Computed values

formula  symmetry  case  theory  remark  result
4H-silicon carbide  -  carbon vacancy, in its lowest form at each charge  r2SCAN meta-GGA  not checked against measurements  lowest principal value of the elastic dipole (positive if it expands the crystal) (charge +1, Fermi level at the valence band top) -4.9 eV; middle principal value of the elastic dipole (positive if it expands the crystal) (charge +1, Fermi level at the valence band top) -4.7 eV; highest principal value of the elastic dipole (positive if it expands the crystal) (charge +1, Fermi level at the valence band top) 6.1 eV
HfO2  Pca21  interstitial Mn, in the lowest form on its migration path  HSE06 hybrid DFT  depends on the cell's size; the supercell may bias an open shell's anisotropy; not checked against measurements  lowest principal value of the elastic dipole (positive if it expands the crystal) (charge +3, Fermi level at the valence band top) 14.0 eV; middle principal value of the elastic dipole (positive if it expands the crystal) (charge +3, Fermi level at the valence band top) 19.9 eV; highest principal value of the elastic dipole (positive if it expands the crystal) (charge +3, Fermi level at the valence band top) 38.8 eV
theta-TaN  P-6m2  Rh on Ta's site  DFT (PBEsol)  not checked against measurements  lowest principal value of the elastic dipole (positive if it expands the crystal) -1.1 eV; middle principal value of the elastic dipole (positive if it expands the crystal) 1.4 eV; highest principal value of the elastic dipole (positive if it expands the crystal) 1.4 eV
monoclinic zirconia  -  tin at an interstitial site, in the lowest form on its migration path  r2SCAN meta-GGA  not checked against measurements  lowest principal value of the elastic dipole (positive if it expands the crystal) (charge +4, Fermi level at the valence band top) 4.4 eV; middle principal value of the elastic dipole (positive if it expands the crystal) (charge +4, Fermi level at the valence band top) 21.7 eV; highest principal value of the elastic dipole (positive if it expands the crystal) (charge +4, Fermi level at the valence band top) 33.9 eV
monoclinic gallium oxide  -  lithium dopant on a gallium site, in its lowest form at each charge  r2SCAN meta-GGA  not checked against measurements  lowest principal value of the elastic dipole (positive if it expands the crystal) (charge -2, Fermi level at the valence band top) 3.2 eV; middle principal value of the elastic dipole (positive if it expands the crystal) (charge -2, Fermi level at the valence band top) 4.0 eV; highest principal value of the elastic dipole (positive if it expands the crystal) (charge -2, Fermi level at the valence band top) 4.3 eV
wurtzite zinc oxide  P6<sub>3</sub>mc, hexagonal  oxygen interstitial, in its lowest form at each charge  DD-r²SCAN  not checked against measurements  lowest principal value of the elastic dipole (positive if it expands the crystal) (charge +1, Fermi level at the valence band top) 11.8 eV; middle principal value of the elastic dipole (positive if it expands the crystal) (charge +1, Fermi level at the valence band top) 13.4 eV; highest principal value of the elastic dipole (positive if it expands the crystal) (charge +1, Fermi level at the valence band top) 16.1 eV
diamond cubic Si  Fd-3m  C on Si's site next to interstitial H, in its lowest form at each charge  HSE06 hybrid DFT  -  lowest principal value of the elastic dipole (positive if it expands the crystal) (charge -1, Fermi level at the valence band top) -14.3 eV; middle principal value of the elastic dipole (positive if it expands the crystal) (charge -1, Fermi level at the valence band top) -14.3 eV; highest principal value of the elastic dipole (positive if it expands the crystal) (charge -1, Fermi level at the valence band top) 6.4 eV
cubic scandium oxide  -  lithium at an interstitial site, in the lowest form on its migration path  HSE06 hybrid DFT  a rival form or path lies close; not checked against measurements  lowest principal value of the elastic dipole (positive if it expands the crystal) (charge +1, Fermi level at the valence band top) 3.9 eV; middle principal value of the elastic dipole (positive if it expands the crystal) (charge +1, Fermi level at the valence band top) 4.9 eV; highest principal value of the elastic dipole (positive if it expands the crystal) (charge +1, Fermi level at the valence band top) 7.0 eV
β-silicon nitride  -  defect pair of a phosphorus dopant on a silicon site and a boron dopant on a silicon site, in its lowest form at each charge  DD-r²SCAN  not checked against measurements  lowest principal value of the elastic dipole (positive if it expands the crystal) (charge 0) -17.8 eV; middle principal value of the elastic dipole (positive if it expands the crystal) (charge 0) -16.8 eV; highest principal value of the elastic dipole (positive if it expands the crystal) (charge 0) -15.9 eV
tetragonal germanium dioxide  -  gallium at an interstitial site, in the lowest form on its migration path  HSE06 hybrid DFT  a rival form or path lies close; not checked against measurements  lowest principal value of the elastic dipole (positive if it expands the crystal) (charge +3, Fermi level at the valence band top) 24.4 eV; middle principal value of the elastic dipole (positive if it expands the crystal) (charge +3, Fermi level at the valence band top) 24.6 eV; highest principal value of the elastic dipole (positive if it expands the crystal) (charge +3, Fermi level at the valence band top) 43.0 eV
anatase titanium dioxide  -  zirconium at an interstitial site, in the lowest form on its migration path  HSE06 hybrid DFT  not checked against measurements  lowest principal value of the elastic dipole (positive if it expands the crystal) (charge +4, Fermi level at the valence band top) 28.2 eV; middle principal value of the elastic dipole (positive if it expands the crystal) (charge +4, Fermi level at the valence band top) 38.5 eV; highest principal value of the elastic dipole (positive if it expands the crystal) (charge +4, Fermi level at the valence band top) 40.9 eV
alpha-Al2O3  R-3c  F on O's site next to a vacancy of O, in the lowest form on its migration path  HSE06 hybrid DFT  the pair may not be bound; a rival form or path lies close; not checked against measurements  lowest principal value of the elastic dipole (positive if it expands the crystal) (charge +3, Fermi level at the valence band top) -0.3 eV; middle principal value of the elastic dipole (positive if it expands the crystal) (charge +3, Fermi level at the valence band top) 4.2 eV; highest principal value of the elastic dipole (positive if it expands the crystal) (charge +3, Fermi level at the valence band top) 26.9 eV